First-principles data

r2SCAN predicts that orthorhombic Li₂Pr₂Ge₃ in Cmcm has a resistivity times mean free path along worst axis of 127 ×10⁻¹⁶ Ω m².
r²SCAN+rVV10 shifted to the HSE06 gap gives triclinic C₃₀H₃₆N₂O₂ in P1̄ a refractive index at 589 nm (at 43° from c) of 1.58, a refractive index at 589 nm (at 25° from a) of 1.88 and a refractive index at 589 nm (at 31° from b) of 2.07.